Simulation summary

r²SCAN predicts that the (110) surface of HfZr2Cu (space group P4/mmm) (4.4 Å film) has a N(E) within ~0.2 eV of EF of 0.910 states/eV per atom. GGA-PBEsol gives the Mo4W2Ta(110) surface (space group I4mm) (11.1 Å film) (remark: doubtful) a N(E) within ~0.2 eV of EF of 0.724 states/eV per atom. GGA-PBEsol gives the ordered Sn0.5Ge0.5Te(010) surface (space group Cm) (8.6 Å film) a mean NN distance of 2.851 Å, a slab thickness d between the centres of the outermost atoms of 6.791 Å and a closest atom–atom distance of 2.763 Å. r2SCAN+rVV10 gives the (100) surface of SrCoRuGe2 (space group I-4m2) (4.1 Å film) a N(E) within ~0.2 eV of EF of 0.485 states/eV per atom, a near-EF spin polarization of 6.82 % and a largest local spin magnetic moment μ_spin of 1.797 μ_B. optB88-vdW predicts that Mo substituting for Al in CuAlTe2 (space group I-42d) (1 in 8) (remark: doubtful: it includes the strain energy of another functional's geometry) has a ΔE_sub of 3.42 eV. PBEsol+SOC gives the AgDyTe2(100) surface (space group P-421m) (3.5 Å film) a WF of 4.96 eV. GGA-PBEsol gives the Ga2Zn5La(010) surface (space group Immm) (14.1 Å film) a WF of 4.16 eV. GAM predicts that the YSrO(001) surface (space group C2/m) (7.8 Å film) has a N(E) within ~0.2 eV of EF of 0.837 states/eV per atom. r²SCAN predicts that In5RhSc (space group P4/mmm) has a N(E) within ~0.4 eV of EF of 0.327 states/eV per atom. GGA-PBEsol predicts that Se substituting for S (site 2 of 3) in Pb2STe (space group P1) (1 in 6) has a calculated largest energy gap near the Fermi level of 0.471 eV and a calculated HOMO-LUMO energy gap ΔEHL of 0.471 eV. MACE-MPA-0 (machine-learned potential) predicts that Y4Sb3Bi (space group I4/mmm) has an incompressibility of 57 GPa. RPA@PBEsol gives In2V3Ti (space group Amm2) (remark: doubtful: it includes the strain energy of another functional's geometry) a ΔE_mix vs. I4/mmm V2In and I4/mmm Ti2In of 34.92 meV per atom. r²SCAN gives the Ni3Pt3Mo(0001) surface (space group P63/m) (10.7 Å film) a WF of 5.30 eV. rVV10 predicts that an ultrathin sheet of lanthanum triiodide (space group Cmcm) (3 layers) has an E_vac − E_CBM of 4.18 eV. r²SCAN gives the Zn_Cd defect (3-fold site) in Cd4KP3 (space group R-3m) (1 in 16) a ΔE_sub of -0.19 eV. r²SCAN predicts that the RuMnNbTi(110) surface (space group P4mm) (19.3 Å film) has a WF of 4.54 eV. HSE gives Cu2GeSSe2 (space group Cmc21) a unit-cell parameter a of 11.67 Å, a b-axis lattice constant of 6.716 Å, a lattice parameter c of 6.349 Å, a density of 5.203 g/cm^3, a mean NN distance of 2.313 Å and a closest atom–atom distance of 2.304 Å. TM gives the (001) surface of YPo (space group Fm-3m) (15.6 Å film) (remark: doubtful: it includes the strain energy of another functional's geometry) a surface energy per unit area of 0.27 J/m2. r²SCAN gives Au7Pd2 (space group P-31m) a N(E) within ~0.4 eV of EF of 0.338 states/eV per atom. HSEsol predicts that TaSc2BC (space group C2) has a N(E) within ~0.4 eV of EF of 0.364 states/eV per atom and a ΔE_mix vs. C2/c Sc2TaC2 and C2/c Sc2TaB2 of -10.05 meV per atom. r²SCAN predicts that the V_In^{0} defect (site 2 of 5) in ordered In0.625Ga0.375N (space group Pm) (32-atom cell, from the pure elements) has a ΔEf of 6.06 eV. GGA-PBEsol predicts that Au4GeSb3 (space group Pm-3m) has a N(E) within ~0.4 eV of EF of 0.433 states/eV per atom. HSE03 predicts that the Ni_Br^{0} defect in NiFrBr3 (space group P63/mmc) (30-atom cell) has a calculated HOMO-LUMO energy gap ΔEHL of 1.456 eV, a net spin magnetic moment per cell of 11 μ_B and a largest local spin magnetic moment μ_spin of 1.641 μ_B. r²SCAN gives a neutral B vacancy (4-fold site) in IrB3 (space group P-6m2) (72-atom cell) a N(E) within ~0.4 eV of EF of 0.416 states/eV per atom. r²SCAN gives the platinum(110) surface (space group I4/mmm) (16.6 Å film) a mean NN distance of 2.714 Å, a slab thickness d between the centres of the outermost atoms of 14.29 Å and a closest atom–atom distance of 2.714 Å. r2SCAN+D3(BJ)-ATM predicts that an ultrathin sheet of PtSn2S6 (space group C2/m) (1 layer) has an E_vac − E_VBM of 6.63 eV. r²SCAN predicts that the Mg_Ti defect (next to 4 Co, 1 Ir and 9 Ti) in CoIrTi4 (space group P4/mmm) (1 in 16) has a N(E) within ~0.4 eV of EF of 0.688 states/eV per atom, a near-EF spin polarization of -1.11 %, a net spin magnetic moment per cell of 4.832 μ_B and a largest local spin magnetic moment μ_spin of 1.251 μ_B. r2SCAN+rVV10 predicts that GeBi2Se4 (space group R3m) has an effective mass of electrons of 0.59 m₀. HSE06+D3 predicts that a sheet of HgTeSe2 (space group C2/m) (2 layers) has a calculated VBM–CBM gap of 1.37 eV. r2SCAN+D3(BJ)-ATM gives the Ge_Si defect in ZnAg2SiS4 (space group Pmn21) (1 in 4) a ΔE_sub of 1.06 eV. PBEsol+D3(BJ) predicts that the N_O defect (site 1 of 4) in Zn6CdO7 (space group C2) (7.14% N) has a calculated HOMO-LUMO energy gap ΔEHL of 0.000 eV. PBEsol+SOC predicts that Al3PtTa2 (space group P63/mmc) has a N(E) within ~0.4 eV of EF of 0.393 states/eV per atom.